Simulation summary

Calculations on Cd3SSeTe (C222_1) with DFT-HSE06 yield a computed E_gap of 1.38 eV. With DFT-r2SCAN, we obtain for AlKSe2 (I-42d) a computed E_gap of 3.38 eV. With GW (G0W0@r2SCAN), we obtain for Be2PN3 (Cmc21) a computed E_gap of 6.89 eV. Calculations on FrLiMgSeTe (C222_1) with DFT-HSE06 yield a computed E_gap of 3.19 eV. With DFT (LDA), we obtain for CaN2Zr (R-3m) (under 12 GPa pressure) a computed E_gap of 0.28 eV. With DFT-HSE06, we obtain for RbNaPH (P3m1) (on the lattice of KNaPH) a computed E_gap of 2.07 eV. With DFT-r2SCAN, we obtain for tetragonal S2Si (I-42d) (+0.8% isotropic strain within the (110) plane) a computed E_gap of 3.57 eV. Calculations on LaO4Ta (C2/m) with revPBE0 yield a computed E_gap of 6.03 eV.